Calculated properties

At the PBEsol on HSE06 geometries level, Br on O's site in bixbyite In2O3 [Ia-3] (charge +2, spin 1/2, about C1 symmetry) shows a N↑ − N↓ summed over all Br atoms of 0.23 electrons, a N↑ − N↓ summed over all In atoms of 0.01 electrons and a N↑ − N↓ summed over all O atoms of 0.77 electrons.